First-principles data

Q: What does LAK on r2SCAN geometries give for an O atom (bonded to 2 In and 1 Zn; to 2 In, 1 Ga and 1 Zn without the defect; 3.93 Å from the defect) at an O vacancy (charge +2; the missing O was bonded to 1 In, 1 Ga and 2 Zn; nearest metals Zn at 1.8 Å, Zn at 1.8 Å, Ga at 2.7 Å, In at 3.0 Å and Zn at 3.0 Å) in amorphous InGaZnO4 generated with a cooling rate of 3 K/ps (remark: such values missed their lab check; a learned potential made the glass; includes a lasting rearrangement of the glass)?
A: The ¹⁷O quadrupolar coupling constant C_Q is 4.60 MHz.